Simulation summary

According to PBEsol, the band of the Si-O stretch of OH bonded to Si (mixed with the motion of the slab's own bonds; bend of OH bonded to Si; 6 modes per cell) at the reacting site after the step O-SiMe3* + WF6 → O-WF5* + SiMe3F (earlier: SiMe3(NMe2) binds at O-H and loses NMe2 as HNMe2) on α-cristobalite SiO2(101) surface with 4.9 single silanol groups per nm² (1.6 nm² cell) (remark: such values missed their lab check in r2SCAN+rVV10; the product may have lower forms) has a harmonic band position averaged over modes with intensities as weights of 957 cm⁻¹.